Simulation summary

bare ruthenium(0001), tricarbonyl(trimethylenemethane)ruthenium adsorbed on a full inhibitor layer of 1,3-diisopropylimidazol-2-ylidene (bound by IiPr → C9H15N2* + ½ H2; 1.9 per nm²), less one molecule per cell,, 1.57 nm² supercell / r²SCAN+rVV10 / d_min(C_molecule–Ru_surface) 1.98 Å / Ru height of the precursor above the pristine layer's top heavy atom -1.8 Å / total Bader charge of the adsorbed molecule -1.65 e